First-principles data

| Compound | Space group | Case | lab value | Method | Remark | Specific surface energy [J/m^2] |
|---|---|---|---|---|---|---|
| PbSi5 | C2/m | (110) surface, 7.8 Å film | - | PET-OMat-S (machine-learned potential) | - | 0.91 |
| beta-NaFeO2-type lithium selenoindate (010) surface | - | 8.6 Å film | - | PBE | - | 0.34 |
| cadmium monoantimonide (CdSb) | Pbca | (001) surface plane, 17.1 Å film | - | r2SCAN | doubtful: it includes the strain energy of another functional's geometry | 0.34 |
| ordered PbS0.8Se0.2 (11-20) surface | R-3m | 6.3 Å film | - | PET-OMat-S (machine-learned potential) | - | 0.52 |
| SnCO4 (100) surface | I-4 | 7.3 Å film | - | PBE+D3 | doubtful: it includes the strain energy of another functional's geometry | 0.72 |
| InKTe2 (101) surface | I4/mcm | 11.3 Å film | - | PET-MAD-S 1.6 (machine-learned potential) | - | 0.36 |
| YTeF (100) surface | P4/nmm | 12.2 Å film | - | PBEsol | - | 0.67 |
| zinc-blende gallium(III) antimonide (110) surface | - | 6.6 Å film | - | PET-OMat-S+D3(BJ) (machine-learned potential) | - | 0.68 |
| vanadium-gallium (V3Ga) | Cmmm | (010) surface plane, 6.2 Å film | - | PBE | - | 1.82 |
| AlInCu2O4 (10-10) surface | P-3m1 | 8.0 Å film | - | PBE+D3(BJ) | doubtful: it includes the strain energy of another functional's geometry | 0.92 |
| AgInTe2 (100) surface | P-421m | 14.7 Å film | - | PBE | - | -0.07 |
| Bi3SbSeTe5 (010) surface | Cm | 8.6 Å film | - | optB88-vdW | doubtful: it includes the strain energy of another functional's geometry | 0.51 |
| WTi5C6 | C2/m | (100) surface, 6.4 Å film | - | r2SCAN | - | 1.79 |
| LaPt2Si2 | P4/nmm | (110) surface, 4.3 Å film | - | r2SCAN | - | 1.36 |
| zirconium(III) nitride (ZrN) | P63/mmc | (10-10) surface plane, 5.5 Å film | - | PBE | - | 1.94 |
| AlIn4P3Sb2 (11-20) surface | R3m | 4.3 Å film | - | r2SCAN | doubtful: it includes the strain energy of another functional's geometry | 0.47 |
| hexagonal close-packed aluminium (10-10) surface | - | 12.4 Å film | Al (Fm-3m): mean surface energy 0.98 J/m² (crystal-vapor) | PBE | - | 0.85 |
| AgCo (110) surface | P4/nmm | 3.9 Å film | - | PET-OMat-S (machine-learned potential) | - | 1.35 |
| ordered W0.5Mo0.5Si2 (010) surface | Cmmm | 15.8 Å film | - | PBEsol | doubtful: it includes the strain energy of another functional's geometry | 2.72 |
| titanium(IV) oxide (TiO2) | Pnma | (001) surface plane, 13.6 Å film | TiO2 (rutile, P42/mnm): mean surface energy 2.2 J/m² (calorimetry) | Buckingham (force field) | - | 0.74 |
| WGeSi (100) surface | I4mm | 9.8 Å film | - | PET-OMAD-S (machine-learned potential) | - | 2.44 |
| stolzite (lead tungsten oxide) | - | (001) surface plane, 8.9 Å film | - | PET-OMat-S (machine-learned potential) | - | 0.25 |
| AgCuSn | I4/mmm | (001) surface, 12.8 Å film | - | PBE | - | 0.43 |
| PdAu | P2/m | (001) surface, 11.5 Å film | - | SevenNet-0 (machine-learned potential) | - | 1.02 |
| AlGaInAs3 (010) surface | Cm | 8.3 Å film | - | PET-OMAD-S+D3(BJ) (machine-learned potential) | - | 0.89 |
| Ge2SiC (010) surface | Cm | 4.7 Å film | - | PBEsol | - | 0.95 |
| AlBN2 (11-20) surface | R3m | 7.2 Å film | - | MACE-MPA-0 (machine-learned potential) | - | 1.07 |
| ordered Mg0.25Cd0.75O (010) surface | Cm | 7.1 Å film | - | PBE | - | 0.78 |
| Cr2WP3 (11-20) surface | P-6m2 | 4.7 Å film | - | PBE | doubtful: it includes the strain energy of another functional's geometry | 2.15 |
| BiBaO2Br (100) surface | I4mm | 6.1 Å film | - | PBEsol | - | 0.75 |
| ordered Ba0.5Sr0.5O (110) surface | P4/mmm | 13.6 Å film | - | rigid-ion Morse (force field) | - | 0.53 |
| VTaH (010) surface | Cm | 8.0 Å film | - | PET-OMat-S (machine-learned potential) | - | 2.34 |